DFT results

formula  symmetry  functional  result
ThNbC2  Pnma  DFT-r2SCAN  clean-limit coherence length (r2SCAN) 345 nm; clean-limit London penetration depth (r2SCAN) 84 nm; λ⟨ω²⟩ (r2SCAN) 703 meV²; Allen-Dynes logarithmic average frequency ω$_{ln}$ calculated with the r2SCAN functional 30.3 meV; thermodynamic critical magnetic field at 0 K 9 mT
intermetallic ErNiSn  Pnma  DFT-r2SCAN  clean-limit coherence length (r2SCAN) 2410 nm; clean-limit London penetration depth (r2SCAN) 63 nm; λ⟨ω²⟩ (r2SCAN) 73 meV²; logarithmic average phonon frequency ω$_{log}$ 11.3 meV
Cu$_2$TeBr  P4mm  DFT-r2SCAN  clean-limit coherence length (r2SCAN) 2216 nm; clean-limit London penetration depth (r2SCAN) 68 nm; λ⟨ω²⟩ (r2SCAN) 22 meV²; Allen-Dynes logarithmic average frequency ω$_{ln}$ calculated with the r2SCAN functional 4.1 meV
dibarium nitride  R$\bar{3}$m  DFT-r2SCAN  clean-limit coherence length (r2SCAN) 1306 nm; clean-limit London penetration depth (r2SCAN) 110 nm; λ⟨ω²⟩ (r2SCAN) 190 meV²; logarithmic average phonon frequency ω$_{log}$ 13.0 meV
Ti$_4$GeN$_2$  Cmcm  DFT-r2SCAN  clean-limit coherence length (r2SCAN) 3042 nm; clean-limit London penetration depth (r2SCAN) 78 nm; λ⟨ω²⟩ (r2SCAN) 497 meV²; logarithmic average phonon frequency ω$_{log}$ 30.8 meV